Simulation summary

the (001) Gd2S3-type Y2O3 surface (12.8 Å thick) was studied in HSEsol, where its electron affinity χ equals 1.23 eV. In the lab, Y2O3 (Ia-3) shows an electron affinity of 1.84 eV. the (10-10) trigonal Rb2Sb2Al2O7 surface (P-3m1) (14.8 Å thick) was studied in PBEsol, where its γ_surf equals 1.23 J/m2. Within HSE12s, the Cd_Ir defect (12-fold site) in tetragonal Ir3Si (I4/mcm) (x_Cd = 16.7%) is found to have a D(E) averaged from about 0.4 eV below to about 0.4 eV above EF of 0.386 states/eV per atom. The Mo_Ru defect in hexagonal Ba3ZrRu2O9 (P6_3/mmc) (sublattice concentration 1/4) was studied in r2SCAN (remark: doubtful), where its total spin moment ms of the cell equals 1.998 μB and its maximum spin magnetic moment on a single atom equals 0.731 μB. trigonal In2SnSiO6 (P31m) was studied in DD-r²SCANH, where its median of the optical transition energies equals 10.33 eV. Within LDA, the (11-20) surface of LiTl2GaF6 (P-3m1) (11.7 Å film) is found to have an electron affinity χ of 2.82 eV. the (100) orthorhombic Li4CuNCl2 surface (Immm) (7.2 Å thick) was studied in HSEsol, where its calculated electronic band gap equals 1.70 eV. The Ta_La^0 defect in orthorhombic LaTa3O9 (Pnma) (supercell of 52 atoms) was studied in PBEsol (remark: doubtful: the moment doesn't fit the electron count, so bands are partly filled on this k-mesh), where its total spin moment ms of the cell equals 1.051 μB and its maximum spin magnetic moment on a single atom equals 0.457 μB.